First-principles data

According to DFT (PBEsol), a film with its surfaces parallel to the (001) planes of NiTaB2 (thickness ≈ 8 Å, Fe substituted for the outermost Ni) has an average nearest-neighbor distance of 1.987 Å, a thickness d from the bottommost to the topmost atom of 6.761 Å and a first-neighbor distance from a substitutional site to the film's host atoms of 2.065 Å.

According to DFT (PBE), the (0001) surface of trigonal tin dioxide in P3_221, No. 154 (d_slab = 8.5 Å) has an average nearest-neighbor distance of 1.968 Å, a film thickness (nucleus to nucleus) of 6.082 Å and a smallest interatomic separation of 1.932 Å.

According to DFT (PBEsol), the (110) surface of FeIrAl2 in Fm-3m (4.1 Å film) has an average nearest-neighbor distance of 2.570 Å, a film thickness (nucleus to nucleus) of 2.599 Å and a smallest interatomic separation of 2.568 Å.

At the DFT (PBEsol) level, the (100) surface of monoclinic ordered Ga0.4Al0.6Sb in C2, No. 5 (d_slab = 14.5 Å) shows an average nearest-neighbor distance of 2.666 Å, a film thickness (nucleus to nucleus) of 13.36 Å and a smallest interatomic separation of 2.623 Å.

At the DFT (PBEsol) level, a film with its surfaces parallel to the (001) planes of tungsten disilicide (thickness ≈ 8 Å, Ge substituted for the outermost Si) shows an average nearest-neighbor distance of 2.610 Å, a thickness d from the bottommost to the topmost atom of 6.736 Å and a first-neighbor distance from a substitutional site to the film's host atoms of 2.700 Å.

At the DFT (PBEsol) level, the (0001) surface of rhombohedral Al2Li3 in R-3m, No. 166 (d_slab = 14.0 Å) shows an average nearest-neighbor distance of 2.689 Å, a film thickness (nucleus to nucleus) of 12.79 Å and a smallest interatomic separation of 2.664 Å.

According to DFT (PBE), the (10-10) surface of trigonal Sn2AuNi in P-3m1, No. 164 (d_slab = 10.9 Å) has an average nearest-neighbor distance of 2.630 Å, a film thickness (nucleus to nucleus) of 9.440 Å and a smallest interatomic separation of 2.589 Å.

At the DFT (PBEsol) level, the (11-20) surface of TiNbC2 in R-3m (9.3 Å film) shows an average nearest-neighbor distance of 2.116 Å, a film thickness (nucleus to nucleus) of 7.706 Å and a smallest interatomic separation of 2.030 Å.

At the DFT (PBEsol) level, a 2D sheet of ordered NbSe1.25S0.75 shows an average nearest-neighbor distance of 2.502 Å, a thickness d from the bottommost to the topmost atom of 3.471 Å, a lattice parameter a of 6.760 Å, a lattice parameter b of 11.68 Å, a mean nearest-neighbour (NN) distance of sulfur for a coordination number of 3 of 2.443 Å and a mean nearest-neighbour (NN) distance of selenium for a coordination number of 3 of 2.596 Å.

According to DFT (PBEsol), the (10-10) surface of hexagonal zirconium nitride in P6_3/mmc, No. 194 (d_slab = 11.0 Å) has an average nearest-neighbor distance of 2.236 Å, a film thickness (nucleus to nucleus) of 9.617 Å and a smallest interatomic separation of 2.191 Å.

According to DFT (PBEsol), the (11-20) surface of rhombohedral Al2NP in R-3m, No. 166 (d_slab = 7.8 Å) has an average nearest-neighbor distance of 2.086 Å, a film thickness (nucleus to nucleus) of 6.832 Å and a smallest interatomic separation of 1.936 Å.

At the DFT (PBE) level, the (110) surface of tetragonal NiCuFe2 in P4/mmm, No. 123 (d_slab = 5.4 Å) shows an average nearest-neighbor distance of 2.471 Å, a film thickness (nucleus to nucleus) of 3.538 Å and a smallest interatomic separation of 2.447 Å.

At the DFT (PBE) level, the (100) surface of tetragonal SnPb4S5 in I4/mmm, No. 139 (d_slab = 8.5 Å) shows an average nearest-neighbor distance of 2.737 Å, a film thickness (nucleus to nucleus) of 6.608 Å and a smallest interatomic separation of 2.672 Å.

At the DFT (PBE) level, the (111) surface of Cu3Au-type Ni3Pt (d_slab = 6.3 Å) shows an average nearest-neighbor distance of 2.540 Å, a film thickness (nucleus to nucleus) of 4.207 Å and a smallest interatomic separation of 2.524 Å.

At the DFT-LDA level, the (10-10) surface of hexagonal NbSiC2 in P6_3mc, No. 186 (d_slab = 8.2 Å) shows an average nearest-neighbor distance of 1.893 Å, a film thickness (nucleus to nucleus) of 7.679 Å and a smallest interatomic separation of 1.791 Å.

At the PBE+D3(BJ) level, a 2D sheet of monoclinic BiSbS3 in C2/m, No. 12 (thickness 1 layer) shows an average nearest-neighbor distance of 2.548 Å, a thickness d from the bottommost to the topmost atom of 6.489 Å, a lattice parameter a of 3.829 Å and a lattice parameter b of 14.12 Å.

At the DFT (PBE) level, a (10-10) film of TiS (about 8 Å thick, with O for the outermost S) shows an average nearest-neighbor distance of 2.297 Å, a thickness d from the bottommost to the topmost atom of 6.457 Å and a first-neighbor distance from a substitutional site to the film's host atoms of 2.157 Å.

According to PBE+D3(BJ), a sheet of TaReS4 in Pm (2 layers) has an average nearest-neighbor distance of 2.402 Å, a thickness d from the bottommost to the topmost atom of 9.259 Å and an average interlayer spacing of 6.060 Å.

At the DFT (PBE) level, a film with its surfaces parallel to the (110) planes of NiCoSi2 (~9 Å thick ({110} of the parent tetragonal lattice), outermost Co replaced by Fe) shows an average nearest-neighbor distance of 2.326 Å, a thickness d from the bottommost to the topmost atom of 6.718 Å and a first-neighbor distance from a substitutional site to the film's host atoms of 2.291 Å.

At the DFT (PBEsol) level, the (110) surface of Heusler SnFeRu2 (d_slab = 6.5 Å) shows an average nearest-neighbor distance of 2.581 Å, a film thickness (nucleus to nucleus) of 4.910 Å and a smallest interatomic separation of 2.538 Å.

According to rVV10, a 2D sheet of 1T-TiSSe (5-layer slab) has an average nearest-neighbor distance of 2.486 Å, a thickness d from the bottommost to the topmost atom of 26.80 Å and an average interlayer spacing of 5.954 Å.

According to PBE+D3(BJ), a 2D sheet of monoclinic PtHfSe3Te in Pm, No. 6 (2-layer slab) has an average nearest-neighbor distance of 2.589 Å, a thickness d from the bottommost to the topmost atom of 9.897 Å and an average interlayer spacing of 6.162 Å.

At the DFT (PBEsol) level, the (010) surface of orthorhombic NiMg3C4 in Immm, No. 71 (d_slab = 8.6 Å) shows an average nearest-neighbor distance of 1.708 Å, a film thickness (nucleus to nucleus) of 7.881 Å and a smallest interatomic separation of 1.283 Å.

At the DFT (PBEsol) level, the (010) surface of monoclinic SnAl3Y2Si in Cm, No. 8 (d_slab = 10.3 Å) shows an average nearest-neighbor distance of 2.723 Å, a film thickness (nucleus to nucleus) of 9.070 Å and a smallest interatomic separation of 2.525 Å.